First-principles data

r2SCAN+D3 gives europium magnesium antimonide (EuMg2Sb2) (space group P-3m1) a local spin moment on Eu of 6.92 μB. HSEsol gives ZnEuGeS4 (space group Fddd) a local spin moment on Eu of 6.92 μB.